Computed values

With r2SCAN, we obtain for a (0001) thin film of Al3Ti4 (about 11 Å thick, with Si for the outermost Al) (remark: doubtful) a spin polarisation near the Fermi level of -2.97 % and a largest on-site spin moment of 1.065 μ_B.
With rMS-RPBEl, we obtain for the (110) surface of tetragonal Al2FeSc (P4/mmm) (6.2 Å film) (remark: doubtful) a spin polarisation near the Fermi level of -5.61 %.
With r2SCAN, we obtain for the (110) surface of tetragonal Pd3Co (P4/mmm) (3.8 Å film) (remark: doubtful) a spin polarisation near the Fermi level of -68.68 %.
Calculations on the (001) surface of MnGaGe (I4/mmm) (11.5 Å film) with HSE06 (remark: doubtful) yield a spin polarisation near the Fermi level of -19.56 %.
Calculations on the (001) surface of FeNi2 (I41/amd) (10.5 Å film) with r2SCAN (remark: doubtful) yield a spin polarisation near the Fermi level of -52.66 %.
Calculations on a Pb-on-Si substitution (site 2 of 2) in tetragonal Mn4ZrCaSi4 (P4/mmm) (1 in 16) with PBEsol (remark: doubtful: the average over energy may be far from the value at the Fermi level itself, and can even change the other way) yield a spin polarisation near the Fermi level of 2.07 %.
With PBEsol, we obtain for Ba substituting for Sr in Sr2NiZn2P3 (P63/mmc) (1 in 12) (remark: doubtful) a spin polarisation near the Fermi level of -1.07 % and a cell spin magnetic moment of 0.177 μ_B.
Calculations on a Si-on-Pt substitution in L12 Pt3Mn (Pm-3m) (1 in 24) with HSEsol yield a spin polarisation near the Fermi level of 11.25 % and a largest on-site spin moment of 4.311 μ_B.
With HSEsol, we obtain for a neutral Fe-on-Ti antisite in trigonal Al3FeTi3Si2 (P31m) (27-atom cell) a spin polarisation near the Fermi level of -3.30 % and a largest on-site spin moment of 2.995 μ_B.
Calculations on Sb substituting for Co in CoIrF6 (R-3) (1 in 4) with r2SCAN yield a spin polarisation near the Fermi level of -77.29 %, a cell spin magnetic moment of 12 μ_B and a largest on-site spin moment of 2.815 μ_B.
With LAK, we obtain for trigonal NiPdCo2 (P3m1) a spin polarisation near the Fermi level of -65.26 % and a largest on-site spin moment of 2.130 μ_B.
With HSE06, we obtain for a Mn-on-Al substitution (site 1 of 2) in D022 Al3V (I4/mmm) (16.7% Mn) a spin polarisation near the Fermi level of -74.91 %, a cell spin magnetic moment of 6.081 μ_B and a largest on-site spin moment of 4.059 μ_B.
With PBEsol, we obtain for a Mo-on-Ti substitution in rhombohedral NiCo3Ti2 (R-3m) (1 in 8) a spin polarisation near the Fermi level of -9.72 %, a cell spin magnetic moment of 4.253 μ_B and a largest on-site spin moment of 0.423 μ_B.
With rVV10, we obtain for a two-dimensional crystal of monoclinic V3WSe8 (Cm) (2 layers) (remark: doubtful) a spin polarisation near the Fermi level of 7.95 %.
With PBEsol, we obtain for the (100) surface of tetragonal AlZnFe2 (I-4m2) (3.6 Å film) (remark: doubtful) a spin polarisation near the Fermi level of 9.60 %.
With mBEEF, we obtain for a Fe-on-Co substitution in tetragonal Al3CoRu2 (I4/mmm) (25% Fe) a spin polarisation near the Fermi level of -13.54 %, a cell spin magnetic moment of 2.978 μ_B and a largest on-site spin moment of 2.497 μ_B.
With PBEsol, we obtain for the (010) surface of orthorhombic AlGa5Mn6 (Cmmm) (5.7 Å film) (remark: doubtful) a spin polarisation near the Fermi level of -4.47 %.
Calculations on the (110) surface of TiVZn4 (P4/mmm) (3.8 Å film) with PBEsol yield a spin polarisation near the Fermi level of -34.88 % and a largest on-site spin moment of 0.790 μ_B.
Calculations on rhombohedral AlCuNi2 (R-3m) with PBEsol (remark: doubtful: the average over energy may be far from the value at the Fermi level itself, and can even change the other way) yield a spin polarisation near the Fermi level of -16.91 %.
With PBEsol, we obtain for cubic Fe3Sr4LiO12 (Im-3m) (remark: doubtful) a spin polarisation near the Fermi level of 13.30 %.
With MS-PBEl, we obtain for a neutral vanadium-on-Ag antisite (site 1 of 2) in tetragonal Ag3Pd12V (P4/mmm) (32-atom cell) a spin polarisation near the Fermi level of 13.04 % and a largest on-site spin moment of 1.704 μ_B.
Calculations on a Mn-on-Co substitution (site 1 of 3) in triclinic Al6Co3RhRu2 (P1) (1 in 9) with r2SCAN (remark: doubtful) yield a spin polarisation near the Fermi level of -10.36 %, a cell spin magnetic moment of 3.733 μ_B and a largest on-site spin moment of 3.410 μ_B.
With PBEsol, we obtain for a Fe-on-Cu substitution in tetragonal CuZrSiP (P4/nmm) (1 in 8) a spin polarisation near the Fermi level of -26.38 %, a cell spin magnetic moment of 1.52 μ_B and a largest on-site spin moment of 1.468 μ_B.
Calculations on a neutral Cu-on-Fe antisite in tetragonal CuFe2Hf3 (P4/mmm) (24-atom cell) with r2SCAN yield a spin polarisation near the Fermi level of 0.12 % and a largest on-site spin moment of 1.261 μ_B.
With HSE06, we obtain for the (11-20) surface of trigonal Cu2Ag3Co (P3m1) (6.8 Å film) (remark: doubtful) a spin polarisation near the Fermi level of -14.37 %.
With HSE12s, we obtain for the (101) surface of tetragonal MnRbP (P4/nmm) (14.5 Å film) (remark: doubtful) a spin polarisation near the Fermi level of 8.13 %.
With optPBE-vdW, we obtain for Pd substituting for Co (site 3 of 3) in TaCo3 (I4/mmm) (1 in 24) a spin polarisation near the Fermi level of -23.39 % and a largest on-site spin moment of 0.735 μ_B.
With PBEsol, we obtain for bunsenite (NiO) (remark: not the ground state; doubtful) a spin polarisation near the Fermi level of -20.06 %.
With r²SCAN+D3(BJ), we obtain for a Mo-on-W substitution (site 1 of 3) in trigonal W3TaSe7Te (P3m1) (16.7% Mo) a spin polarisation near the Fermi level of -2.61 % and a largest on-site spin moment of 0.408 μ_B.
With r2SCAN, we obtain for a neutral Br vacancy in Rb2VCl5Br (I4mm) (36-atom cell) a spin polarisation near the Fermi level of 99.87 % and a cell spin magnetic moment of 5 μ_B.
With PBEsol, we obtain for the (001) surface of orthorhombic NiCo5Mn6 (Immm) (6.0 Å film) (remark: doubtful) a spin polarisation near the Fermi level of 17.59 %.
With HISS, we obtain for monoclinic Pd12Rh2Co (C2/m) a spin polarisation near the Fermi level of -65.09 % and a largest on-site spin moment of 2.514 μ_B.